First-principles data

spinel CdIn₂Se₄ by r2SCAN+rVV10 -> calculated density 5.92 g cm⁻³, decomposition energy (negative if stable) -21 meV/atom, atomisation energy per atom 3.20 eV per atom; vs measured: CdIn2Se4 (tetragonal pseudocubic, P-42m): density 5.54 g/cm³
AgBaSmSe3 (space group Cmcm) by GGA-PBE -> enthalpy of formation -1.57 eV per atom
VTeSe (space group P21/m) by r²SCAN -> calculated density 5.96 g cm⁻³, decomposition energy (negative if stable) 65 meV/atom, atomisation energy per atom 3.84 eV per atom, Fermi-level density of states 0.43 per eV per atom
Tl₂BiF₅ (space group P2₁/m) by r²SCAN -> volume 18.8 Å³ per atom
Ta₅B₃N (space group Cmcm) by r²SCAN -> decomposition energy (negative if stable) 92 meV/atom, atomisation energy per atom 7.86 eV per atom, Fermi-level density of states 0.21 per eV per atom
CsTaSe₃ (space group P6₃mc) by GGA-PBE -> calculated minimum vertical gap between the valence and conduction bands 0.18 eV
LaIr2 (space group Fd-3m) by derived from r2SCAN and from the RPA on formation and cohesion (on PBEsol's orbitals) -> ΔEf(RPA) − ΔEf(DFT) 0.12 eV per atom
LiCr2O4 (space group Imma) by r2SCAN+U -> highest magnetic moment on any atom 2.37 μ_B, saturation magnetisation μ_0M_s 0.00 T, ferromagnetic stabilization energy relative to the lowest competing magnetic order -8 meV per magnetic atom
Li₈Fe₃Pd₉ (space group P4/mmm) by r²SCAN -> calculated bandgap energy 0.00 eV
LuSc(BO₃)₂ (space group R3̄) by GGA-PBE -> calculated bandgap energy 4.41 eV
Ba₈Hg₂O₇I₂ (space group C222) by r²SCAN -> volume 31.1 Å³ per atom
LaMnNi₄ (space group F4̄3m), double counting: fixed, kelvin: 600 by PBEsol+DMFT at 600 K with a fixed double counting -> magnetic-ion share of the DMFT DOS at the gap edge where that share is smaller (0 if gapless or if a wide band sets the gap) 0.0 %
CaPtZn₂ (space group Cmcm) by r²SCAN -> net magnetization 0.00 μ_B/atom
CsHSO₄ (space group P2₁) by r²SCAN -> net magnetization 0.00 μ_B/atom
La₆Co₅TeO₁₈ (space group P2₁/c) by r2SCAN+U -> calculated density 7.00 g cm⁻³, decomposition energy (negative if stable) 2 meV/atom
Rb₃Ni₂O₄ (space group Cmcm) by r²SCAN -> enthalpy of formation -1.36 eV per atom
RaMn2ThO6 (space group P4/mmm) by r2SCAN+U -> calculated density 8.79 g cm⁻³, decomposition energy (negative if stable) 76 meV/atom, Fermi-level density of states 0.12 per eV per atom
Ca(BH4)2 (space group P-4n2) by HSE -> enthalpy of formation -0.36 eV per atom
Rb₅Lu(O₂)₄ (space group I4̄), start: r²SCAN by GW (G₀W₀@r2SCAN) -> calculated bandgap energy 5.46 eV
Li₃AgGe (space group R3̄m) by r2SCAN+rVV10 -> calculated density 4.39 g cm⁻³, decomposition energy (negative if stable) 26 meV/atom, atomisation energy per atom 2.70 eV per atom, Fermi-level density of states 0.24 per eV per atom
NaNi3F12 (space group P-1) by r2SCAN+U -> volume 11.5 Å³ per atom
V (space group Im3̄m), without spin polarization by r²SCAN -> shear modulus 29 GPa, Young modulus 84 GPa; vs measured: V (A2, Im-3m): Young's modulus 127.6 GPa; V (bcc, Im-3m): shear modulus 46.8 GPa
CuAl2Cl7 (space group Cc) by r2SCAN+rVV10 -> volume 24.4 Å³ per atom
Ta₄Os₇Si₆ (space group Im3̄m) by GGA-PBE -> enthalpy of formation -0.36 eV per atom